First-principles data

Calculations on Ti4BBi2 (I4/m) with r²SCAN yield a d ln M/d ln V of 2.58 and a hydrostatic bulk modulus of 84.7 GPa.

With r²SCAN, we obtain for Sr2BiV3O11 (P-1) a stiffness matrix element C11 of 140 GPa, a stiffness matrix element C12 of 37.9 GPa, a stiffness matrix element C13 of 47.3 GPa, a stiffness matrix element C22 of 128 GPa, a stiffness matrix element C23 of 44.4 GPa and a stiffness matrix element C33 of 107 GPa.